Zr9O2N4 in #165 | r²SCAN | temperature coefficient of resistivity at 300 K 0.41 % per K | resistivity ρ at T = 77 K 6.4 μΩ cm | 8 nm wire resistivity at 300 K along the best of three axes 62 μΩ cm | current-weighted electron mean free path at 300 K 3.9 nm | Drude scattering time τ at 300 K 10 fs | electronic thermal conductivity κe at 300 K estimated using the Wiedemann-Franz law 12 W/m·K
BiGaO3 in R3c | r²SCAN | energy above the convex hull 51 meV/atom | cohesive energy of the solid 4.38 eV atom⁻¹ | ρ 8.95 g/cm^3 | DFT+SOC formation energy -1.556 eV atom⁻¹
GdCsS2 in #194, at 600 K | r²SCAN+rVV10 | phononic part of the thermal conductivity for heat flow along the crystallographic a axis 2.1 W/m·K | b-axis lattice thermal conductivity 2.1 W/m·K | κph ∥ c 1.2 W/m·K
Zr2N in #141 | r²SCAN | ρ (I ∥ a) at 300 K 47 μΩ cm | ρc(300 K) 44 μΩ cm
Ga2CaSe2S2 in #66, at 300 K | r²SCAN | median heat-carrier MFP 6.6 nm | κ-weighted median phonon speed 2.2 km s⁻¹ | median lifetime of heat-carrying phonons 3.0 ps
K4BeP2 in R-3m | r²SCAN+rVV10 | 298 K rms displacement ⟨u_c²⟩^(1/2) of potassium atoms 0.196 Å | 298 K rms displacement ⟨u_⊥c²⟩^(1/2) of potassium atoms 0.163 Å | 298 K rms displacement ⟨u_c²⟩^(1/2) of beryllium atoms 0.136 Å | 298 K rms displacement ⟨u_⊥c²⟩^(1/2) of beryllium atoms 0.132 Å | 298 K rms displacement ⟨u_c²⟩^(1/2) of phosphorus atoms 0.132 Å | 298 K rms displacement ⟨u_⊥c²⟩^(1/2) of phosphorus atoms 0.155 Å
YbAl3(BO3)4 in R32, at 600 K | r²SCAN | upper cut-off frequency enclosing 50% of the integrated spectral thermal conductivity κ(ω) for 100 nm grains 161 cm^-1 | upper cut-off frequency enclosing 90% of the integrated spectral thermal conductivity κ(ω) for 100 nm grains 420 cm^-1
AlAgSiO4 in #82 | r²SCAN | 298 K rms displacement ⟨u_c²⟩^(1/2) of silver atoms 0.146 Å | 298 K rms displacement ⟨u_⊥c²⟩^(1/2) of silver atoms 0.110 Å | 298 K rms displacement ⟨u_c²⟩^(1/2) of aluminum atoms 0.082 Å | 298 K rms displacement ⟨u_⊥c²⟩^(1/2) of aluminum atoms 0.076 Å | 298 K rms displacement ⟨u_c²⟩^(1/2) of silicon atoms 0.079 Å | 298 K rms displacement ⟨u_⊥c²⟩^(1/2) of silicon atoms 0.077 Å